First-principles data

[HSEsol] KCaP (P63/mmc): mean atomic volume = 25 Å3/atom
[r2SCAN] Hf₃CO₄ (R3̄m, No. 166): mean atomic volume = 11 Å3/atom
[r2SCAN] CaMgRhH₅ (Imm2, No. 44): mean atomic volume = 10 Å3/atom
[r2SCAN] SrMg₂Pd₂ (I4/mmm, No. 139): mean atomic volume = 23 Å3/atom
[r2SCAN+rVV10] TlAs₄O₆I (P6/mmm, No. 191): mean atomic volume = 18 Å3/atom
[r2SCAN+rVV10] Si₄BiAs₅ (Cm, No. 8): mean atomic volume = 25 Å3/atom
[r2SCAN] CaYNiSi₂ (C2/m, No. 12): mean atomic volume = 19 Å3/atom
[HSE06] LiTmS₂ (R3̄m, No. 166): mean atomic volume = 20 Å3/atom
[r2SCAN+rVV10] Cs₂FeCrF₈ (P6̄2m, No. 189): mean atomic volume = 17 Å3/atom
[r2SCAN+rVV10] CaTh₂I₆ (C2/m, No. 12): mean atomic volume = 38 Å3/atom
[PBE] Cs₆Te₂S (P4₂/mnm, No. 136): mean atomic volume = 68 Å3/atom
[r2SCAN+rVV10] RbKO (Pnma, No. 62): mean atomic volume = 21 Å3/atom